tetragonal Ag2CdGeSe4 in #82
functional: HSE06
magnetic moment per atom: 0.00 μB/atom

SrZn2O3 in Immm
functional: HSE06
HSE06 BTE lattice thermal conductivity κ_L in the best-conducting direction at 300 K: 4.31 W/(m K)

hexagonal Zn2TiON2 in #186
functional: r2SCAN
G: 55 GPa
Young's modulus E: 149 GPa

rhombohedral ZnHfO3 in #161
functional: r2SCAN
bulk modulus: 184 GPa